Calculated properties

ScMg2ZrAg2Au2 [P-4m2] by r2SCAN meta-GGA → CIELAB lightness L* 75, colour parameter a* 1, CIELAB b* (+ yellow, − blue) 8, metric chroma C*ab 8
Ca2MgPd2 [Immm] by r2SCAN meta-GGA → CIELAB lightness L* 79, colour parameter a* 9, CIELAB b* (+ yellow, − blue) 7, metric chroma C*ab 12
AlSeSn [R-3m] by r²SCAN+rVV10 → CIELAB lightness L* 61, colour parameter a* -1, CIELAB b* (+ yellow, − blue) -3, metric chroma C*ab 4
CaCu2Sc [P4/mmm] by r2SCAN meta-GGA → CIELAB lightness L* 76, colour parameter a* 0.00, CIELAB b* (+ yellow, − blue) 13, metric chroma C*ab 13